Calculations on the band of the rock of CH3 bonded to Si (mixed with the antisymmetric Si-C stretch of CH3 bonded to Si; the 3rd highest in wavenumber of 3 such; one mode per cell) at the reacting site after the step O-H* + SiMe3(NEt2) → O-SiMe2(NEt2)* + CH4 on amorphous SiO<sub>2</sub> with a surface OH density of 4.1 nm⁻² (1.5 nm² cell) with GGA-PBEsol (remark: not checked against measurements; one small patch, and a learned potential made the glass; the product may have lower forms) yield an I<sub>IR</sub> per cell (E ⊥ surface) of 0.2 km/mol.